r2SCAN+U shifted to the HSE06 gap predicts that CeBiFe2O6 (Pc) has a refractive index in the long-wavelength limit of 2.32, a clamped-ion dielectric permittivity ε(∞) of 5.39, a refractive index at 589 nm of 2.42, a Δn (long-wavelength limit) of 0.025, an optical anisotropy Δn (589 nm) of 0.036 and a direct-transition absorption onset at α = 1 × 10⁴ cm⁻¹ of 2.37 eV.

r2SCAN+U shifted to the HSE06 gap gives K4CeAc3O8 (R-3m) a refractive index in the long-wavelength limit of 1.81, a clamped-ion dielectric permittivity ε(∞) of 3.27, a refractive index at 589 nm of 1.84, a Δn (long-wavelength limit) of 0.076, an optical anisotropy Δn (589 nm) of 0.082 and a direct-transition absorption onset at α = 1 × 10⁴ cm⁻¹ of 4.13 eV.